compound & symmetry & case & functional & remark & result \\
\hline
amorphous SiO2 surface at a coverage of 4.1 F atoms per nm² & - & C atom (in C2H4O; bonded to 3 H and C) of reacted MeCHO (inserted into a surface Si-O bond), at a coverage of 0.69/nm² & r2SCAN ΔSCF on r2SCAN+rVV10 geometries & not checked against measurements; one small patch, and a learned potential made the glass; the surface is metastable, as it has a lower form; other products may be lower & core-level C 1s binding-energy shift (relative to C bonded to 3 H and C in gaseous MeCHO) -0.86 eV; initial-state part of the C 1s shift (relative to C bonded to 3 H and C in gaseous MeCHO) 0.05 eV; final-state (screening) part of the C 1s shift (relative to C bonded to 3 H and C in gaseous MeCHO) -0.91 eV \\
clean Ru(0001) & - & C atom (bonded to 2 H and 2 C; one of 2 alike) of intact adsorbed tricarbonyl(1,3-cyclohexadiene)ruthenium, at a coverage of 0.99/nm² & PBEsol ΔSCF on r2SCAN+rVV10 geometries & not checked against measurements; at best metastable, as a reacted form is lower; a charge-transfer final state, so the main line may lie higher & core-level C 1s binding-energy shift (relative to C bonded to 2 H and 2 C in gaseous Ru(chd)(CO)3, after adding the adsorbate-free surface's work function) -0.75 eV \\
clean Mo(110) & - & C atom (bonded to 2 H, N and C; one of 2 alike) of intact adsorbed SiMe3(NEt2), at a coverage of 0.89/nm² & RPBE ΔSCF on r2SCAN+rVV10 geometries & not checked against measurements & core-level C 1s binding-energy shift (relative to C bonded to 2 H, N and C in gaseous SiMe3(NEt2), after adding the adsorbate-free surface's work function) -0.65 eV \\
hydroxylated (-111) surface of monoclinic HfO2 with 2.3 terminal and 2.3 bridging OH groups per nm² & - & C atom (in C9H24HfN3O3; bonded to 2 H, N and C; one of 2 alike) of the adsorbed product of the step O-Hf(NEtMe)3* + O3 → O-Hf(NEtMe)2(NMeCHMe-OOOH)* (earlier: Hf(NEtMe)4 binds at O-H and loses NEtMe as HNEtMe), at a coverage of 0.76/nm² & HSE06 ΔSCF on r2SCAN+rVV10 geometries & not checked against measurements; the product may have lower forms & C 1s CLS relative to C bonded to 2 H, one N and one C in an isolated Hf(NEtMe)4 molecule -0.08 eV \\
adsorbate-free Si(100) with buckled Si-Si dimers in a p(2×2) arrangement & - & C atom (in C2H6N; bonded to 3 H and N; one of 2 alike) of the adsorbed product of the step SiMe3(NMe2) → SiMe3* + NMe2*, at a coverage of 0.85/nm² & PBEsol ΔSCF on r2SCAN+rVV10 geometries & not checked against measurements; the product may have lower forms & C 1s CLS (reference: C bonded to 3 H and 1 N in gaseous TMSDMA) -0.97 eV \\
α-Al2O3 & R-3c & interstitial C, charge +4, atom: C with 4 O at 1.37 to 1.43 Å and 2 Al at 2.18 to 2.24 Å, part of the defect & HSE06 ΔSCF on r2SCAN geometries & such values missed their lab check; metastable, as the same atoms form a lower defect & C 1s XPS chemical shift vs. C on the Al site (q = +1) 1.95 eV \\